| Compound | Symmetry | Case | Theory | Remark | Result |
|---|---|---|---|---|---|
| CaO₆SrTeZn | Cm, monoclinic | - | HSEsol+SOC | without LO-TO splitting | highest Γ-point phonon frequency 779 cm^-1 |
| FeC4O4 | Ibam | - | DD-RSH-CAM+SOC | - | calculated E_g^dir 5.190 eV |
| RbLaO2 | P63/mmc | on the lattice of KLaO2 | r²SCANh | - | calculated E_g^dir 4.840 eV |
| BaPdAgGa | R3m | - | DFT (LDA) | - | volume 23.3 A^3/atom |
| MoP₂Si₂Ta | P4mm, tetragonal | - | PET-OMAD-S (machine-learned potential) | - | enthalpy of formation -0.61 eV/atom |
| B5N2P2As | Imm2 | - | DFT-HSE06 | - | calculated band gap 1.67 eV |
| Bi₃Ga₄InP₂ | I-4m2, tetragonal | - | MACE-MPA-0 (machine-learned potential) | - | enthalpy of formation -0.09 eV/atom |
| Co₃Ni | Pm-3m, cubic | - | DFT (LDA) | - | volume 10.1 A^3/atom |
| InMg₂SnSr | I4mm, tetragonal | - | DFT-PBEsol | - | bulk modulus 41 GPa |
| Al₂Mg₂Se₃Te₂ | P-3m1, trigonal | - | PET-OMAD-S+D3(BJ) (machine-learned potential) | - | enthalpy of formation -0.82 eV/atom |
| tetraarsenic triselenide (As₄Se₃) | R-3m, rhombohedral | at p = 4.5 GPa | r²SCAN+D3(BJ) | - | volume 20.7 A^3/atom |
| Ag₃Pt | P4/mmm, tetragonal | - | PBEsol+SOC | - | electronic DOS in a window of about ±0.2 eV centered on the Fermi energy 0.470 states/eV per atom; Fermi velocity averaged over the Fermi surface 6.516 10⁵ m/s |
| Sr2SnAgN | P4/mmm | - | DFT-r2SCAN | - | electronic DOS in a window of about ±0.2 eV centered on the Fermi energy 0.524 states/eV per atom; isotropically averaged Drude plasma energy 4.753 eV; unscreened plasma energy in the basal plane 4.845 eV; directionally averaged resistivity–mean free path product 14.11 10⁻¹⁶ Ω m²; in-plane ρλ product 14.03 10⁻¹⁶ Ω m²; (ρλ)_c 14.26 10⁻¹⁶ Ω m² |
| rock-salt gallium telluride | - | - | DFT-r2SCAN | - | electronic DOS in a window of about ±0.2 eV centered on the Fermi energy 0.392 states/eV per atom; Fermi velocity averaged over the Fermi surface 11.50 10⁵ m/s; G_VRH 23.03 GPa; Hill-averaged Young's modulus 60.42 GPa; elastic stiffness c11 92.18 GPa; elastic stiffness c12 34.21 GPa |
| Ge₃SiSr | I4mm, tetragonal | - | BLYP | - | electronic DOS in a window of about ±0.2 eV centered on the Fermi energy 0.457 states/eV per atom |
| NiPt₇ | Fm-3m, cubic | - | DFT-r2SCAN | - | electronic DOS in a window of about ±0.2 eV centered on the Fermi energy 1.377 states/eV per atom; near-E_F spin polarization -32.78 %; max. atomic spin moment m_s 1.139 μ_B |